Calculated properties

compound, symmetry, method, remark, alloy formation enthalpy from the Pc parent compounds GeSSe and SiSSe [meV per atom]
Si3GeS4Se4, P1, PBEsol, doubtful: it includes the strain energy of another functional's geometry, 5.576